PBEsol run on (11-20)-oriented Ga2InP3 surface (space group P3m1), film 5.9 angstroms in thickness finished: theoretical lowest direct bandgap = 0.696 eV
HSE06@PBE run on ordered In0.5Ga0.5Se (space group R3m), 2D slab, 1L finished: theoretical lowest direct bandgap = 2.421 eV
HSE06 run on (010)-oriented BiCdO2Br surface (space group P21/m), film 4.2 angstroms in thickness finished: theoretical lowest direct bandgap = 4.135 eV
HSE06 run on (100)-oriented potassium tetrafluorogallate surface (space group I-4m2), film 11.2 angstroms in thickness (remark: doubtful: the result may owe much to the strain of another method's geometry) finished: theoretical lowest direct bandgap = 7.276 eV